{"compound": "La6CN2F3", "space_group": "C2/m", "method": "r2SCAN meta-GGA", "dip position in the reflection spectrum [nm]": 450, "dip reflectivity R_dip [%]": 15}
{"compound": "Tl2PdSr", "space_group": "Cmcm", "method": "r2SCAN meta-GGA", "dip position in the reflection spectrum [nm]": 460, "dip reflectivity R_dip [%]": 52}
{"compound": "Cr4AlZnS8", "space_group": "F-43m", "method": "r2SCAN meta-GGA", "dip position in the reflection spectrum [nm]": 410, "dip reflectivity R_dip [%]": 24}
{"compound": "Al2Ba", "space_group": "P6/mmm", "method": "r2SCAN meta-GGA", "dip position in the reflection spectrum [nm]": 650, "dip reflectivity R_dip [%]": 21}
{"compound": "NiAgSe2", "space_group": "P63/mmc", "method": "r2SCAN meta-GGA", "dip position in the reflection spectrum [nm]": 690, "dip reflectivity R_dip [%]": 31}
{"compound": "La2RhBi4", "space_group": "P-4m2", "method": "r2SCAN+rVV10", "dip position in the reflection spectrum [nm]": 450, "dip reflectivity R_dip [%]": 37}
{"compound": "In5Zn2Ti4", "space_group": "P2/m", "method": "r2SCAN meta-GGA", "dip position in the reflection spectrum [nm]": 400, "dip reflectivity R_dip [%]": 41}
{"compound": "Cu4BaAs3", "space_group": "P4/mmm", "method": "r2SCAN meta-GGA", "dip position in the reflection spectrum [nm]": 480, "dip reflectivity R_dip [%]": 18}
{"compound": "BiIn2Te", "space_group": "Cmcm", "method": "r2SCAN+rVV10", "dip position in the reflection spectrum [nm]": 390, "dip reflectivity R_dip [%]": 53}
{"compound": "ScY3La4Te8", "space_group": "R-3m", "method": "r2SCAN+rVV10", "dip position in the reflection spectrum [nm]": 480, "dip reflectivity R_dip [%]": 11}
{"compound": "SnNiMg", "space_group": "P4/nmm", "method": "r2SCAN meta-GGA", "dip position in the reflection spectrum [nm]": 530, "dip reflectivity R_dip [%]": 30}
{"compound": "AlZnLaGe2", "space_group": "P3m1", "method": "r2SCAN meta-GGA", "dip position in the reflection spectrum [nm]": 650, "dip reflectivity R_dip [%]": 46}
{"compound": "Sn2InPd2RhLa3", "space_group": "Amm2", "method": "r2SCAN meta-GGA", "dip position in the reflection spectrum [nm]": 410, "dip reflectivity R_dip [%]": 43}
{"compound": "K2Ag2TeSe4", "space_group": "C2/m", "method": "r2SCAN+rVV10", "dip position in the reflection spectrum [nm]": 410, "dip reflectivity R_dip [%]": 37}
{"compound": "Ru2MnMg", "space_group": "P4/mmm", "method": "r2SCAN meta-GGA", "dip position in the reflection spectrum [nm]": 410, "dip reflectivity R_dip [%]": 52}
{"compound": "Ir2AlB2", "space_group": "I4/mmm", "method": "r2SCAN meta-GGA", "dip position in the reflection spectrum [nm]": 580, "dip reflectivity R_dip [%]": 30}
{"compound": "Pd3Pb2Te2", "space_group": "Pmmn", "method": "r2SCAN meta-GGA", "dip position in the reflection spectrum [nm]": 570, "dip reflectivity R_dip [%]": 46}
{"compound": "RuMnCrSb", "space_group": "F-43m", "method": "r2SCAN meta-GGA", "dip position in the reflection spectrum [nm]": 420, "dip reflectivity R_dip [%]": 43}
{"compound": "MnSrSb2", "space_group": "P4/nmm", "method": "r2SCAN+rVV10", "dip position in the reflection spectrum [nm]": 540, "dip reflectivity R_dip [%]": 32}
{"compound": "BaYB12", "space_group": "P4/mmm", "method": "r2SCAN meta-GGA", "dip position in the reflection spectrum [nm]": 750, "dip reflectivity R_dip [%]": 7}
{"compound": "Sr2Pd4GeP3", "space_group": "P-4m2", "method": "r2SCAN meta-GGA", "dip position in the reflection spectrum [nm]": 410, "dip reflectivity R_dip [%]": 19}
{"compound": "half-Heusler SnCuMg", "method": "r2SCAN meta-GGA", "dip position in the reflection spectrum [nm]": 590, "dip reflectivity R_dip [%]": 8}
{"compound": "SnSc4S2", "space_group": "Cmcm", "method": "r2SCAN meta-GGA", "dip position in the reflection spectrum [nm]": 400, "dip reflectivity R_dip [%]": 37}
{"compound": "SnZrSc2", "space_group": "P4/mmm", "method": "r2SCAN meta-GGA", "dip position in the reflection spectrum [nm]": 610, "dip reflectivity R_dip [%]": 41}
{"compound": "IrSr2Ba", "space_group": "Cmcm", "method": "r2SCAN+rVV10", "dip position in the reflection spectrum [nm]": 480, "dip reflectivity R_dip [%]": 42}
{"compound": "AgPtSr4", "space_group": "P4/mmm", "method": "r2SCAN meta-GGA", "dip position in the reflection spectrum [nm]": 400, "dip reflectivity R_dip [%]": 12}
{"compound": "IrNi2Mn", "space_group": "I-4m2", "method": "r2SCAN meta-GGA", "dip position in the reflection spectrum [nm]": 690, "dip reflectivity R_dip [%]": 61}
{"compound": "AlZn3Sr2", "space_group": "Fmmm", "method": "r2SCAN meta-GGA", "dip position in the reflection spectrum [nm]": 430, "dip reflectivity R_dip [%]": 26}
{"compound": "NaSrAg2Te4", "space_group": "I4mm", "method": "r2SCAN+rVV10", "dip position in the reflection spectrum [nm]": 550, "dip reflectivity R_dip [%]": 18}
{"compound": "AlGaPdSr", "space_group": "R3m", "method": "r2SCAN meta-GGA", "dip position in the reflection spectrum [nm]": 420, "dip reflectivity R_dip [%]": 27}
{"compound": "ScB4", "space_group": "P4/mbm", "method": "r2SCAN meta-GGA", "dip position in the reflection spectrum [nm]": 400, "dip reflectivity R_dip [%]": 31}
{"compound": "AgSr", "space_group": "Cmcm", "method": "r2SCAN meta-GGA", "dip position in the reflection spectrum [nm]": 530, "dip reflectivity R_dip [%]": 58}